DFT results

r2SCAN+rVV10 gives the reaction C=C + NH3 → C(NH2)-CH of one molecule with one C=C bond in a-C:H (36 at.% H, C96H54) (at one 1.32 Å bond picked as typical, with the attacked C bonded to 3 C, and the double bond's other C to 3 C at angles of 116° and 126° to the bond, at the transition state) (remark: the glass is a bond-switching model) a q_Bader(attacked C) of 0.01 e, a Bader charge of the other carbon atom of the double bond of -0.06 e, a Bader charge on the N atom of the molecule of -1.00 e and a transferred-H Bader charge of 0.23 e.